Calculated properties

Calculations on substitutional bismuth on the silicon site in Hf$_3$Si$_2$ in No. 127 (1 of 12 replaced) with LDA (remark: doubtful: it includes the strain energy of another functional's geometry) yield a substitution energy of 2.7 eV.
Calculations on a (010)-oriented La$_3$Co$_2$Ga$_3$ surface in No. 12 (slab thickness = 10.9 Å) with HSE06 yield a calculated E$_{gap}$ of 0.0 eV.
With r²SCAN+D3(BJ), we obtain for Sb$_3$Se$_4$ in No. 12 (remark: doubtful: the cell's symmetry or starting geometry may have kept it from a lower structure) a heat of formation of -0.2 eV atom⁻¹.
With GGA-PBEsol, we obtain for K6AsBi in P-6m2 a B$_0$ of 13 GPa.
With GGA-PBEsol, we obtain for a neutral Au vacancy in Ba3Au in Cmcm (24-atom cell) a DOS within ~0.4 eV of E$_F$ of 1.300 states/eV per atom.
Calculations on a (010)-oriented ZrCoSi surface in No. 62 (slab thickness = 5.7 Å) with LDA yield a work function of 4.5 eV.
With HSE06, we obtain for a (001)-oriented FeAs$_4$ surface in No. 12 (slab thickness = 13.9 Å) a work function of 4.9 eV.
With r²SCAN, we obtain for substitutional manganese on the chromium site (3-fold site) in Cr$_{23}$C$_6$ in No. 225 (1 of 23 replaced) a lattice parameter a of 10.47 angstrom, an average distance from the dopant site to its 3 nearest neighbors of 2.054 angstrom and a relative change in volume per atom of -0.358 %.
Calculations on neutral antisite iridium on the chromium sublattice in Cr$_2$Ir$_3$B$_5$ in No. 44 (cell size N$_{atoms}$ = 50) with r²SCAN yield a DOS within ~0.4 eV of E$_F$ of 0.469 states/eV per atom.
With GGA-PBEsol, we obtain for ZrTiTa$_{12}$W$_2$ in No. 202 a V/N of 18 A^3/atom.
Calculations on the (100) surface of RhAsP in P21 (16.2 Å film) with HSE06 yield a calculated E$_{gap}$ of 0.3 eV.
Calculations on substitutional niobium on the scandium site in hexagonal delafossite ScCuO$_2$ (1 of 8 replaced) with r²SCAN (remark: doubtful) yield a highest spin magnetic moment among all atomic sites of 1.066 μB.
With r²SCAN, we obtain for ErCoGa5 in P4/mmm a DOS within ~0.4 eV of E$_F$ of 0.651 states/eV per atom, a spin polarization near the Fermi level of -57.20 % and a highest spin magnetic moment among all atomic sites of 2.828 μB.
With WC, we obtain for Al$_2$CS in No. 122 (remark: doubtful: it includes the strain energy of another functional's geometry) a heat of formation of -0.6 eV atom⁻¹.
Calculations on La$_3$In$_3$Ga in No. 2 with OFR2 yield a DOS within ~0.4 eV of E$_F$ of 0.855 states/eV per atom.
With GGA-PBEsol, we obtain for AgAl$_4$InSe$_8$ in No. 111 a V/N of 25 A^3/atom.